Calculated properties

Task: estimate the DFT (LDA) result for CaAlSnGe2 (space group Cm) (remark: doubtful: it includes the strain energy of another functional's geometry).
Answer: energy of mixing from CaAl2Ge2 and CaSn2Ge2 in the P-3m1 structure 66.67 meV/atom

Q: What does hybrid DFT (HSE06) give for Ca2Al3SnGe4 (space group Cm) (remark: doubtful: the cell and its end members may not have kept one structure)?
A: The energy of mixing from CaAl2Ge2 and CaSn2Ge2 in the P-3m1 structure is 45.41 meV/atom.